Calculated properties

Compound, Symmetry, Theory, Remark, E_form [eV atom⁻¹], measured
WC-type MoN, P-6m2, WC, -, -0.52, MoN (phase not stated): formation enthalpy = -17 kcal/mol
TiWRuAg, P4mm, MACE-MPA-0 (machine-learned potential), doubtful: it relaxed to a cell whose proportions differ from the given one's by over 8%, 0.08, -
Ca-Pd compound CaPd5, P6/mmm, r²SCAN, -, -0.38, -
LAO, P-6m2, PBE, -, -2.58, "LaAlO3 (perovskite, R-3c): formation enthalpy = -1801.6 kJ/mol (298 K)"
LaAu2B2 (lanthanum gold boride), I4/mmm, PBEsol, -, -0.12, -
ScAuGe (scandium gold germanide), P63mc, SevenNet-0 (machine-learned potential), -, -0.75, -
Ta-Co-Ni compound Ta2CoNi, Pmmm, PBE, doubtful: it includes the strain energy of another functional's geometry, -0.13, -
Nb2VCN2, P-6m2, r²SCAN, -, -0.92, -
GaBaGeH, P3m1, LDA, -, -0.59, -
Sc-Ag-Mg compound ScAg2Mg, Fm-3m, LDA, -, -0.33, -
MoWGe2Si2, P4/mmm, PBEsol, -, -0.32, -
Al-Cu compound AlCu3, P-6m2, PBEsol, -, -0.05, AlCu3 (phase not stated): formation enthalpy = -16.8 kcal/mol (298 K)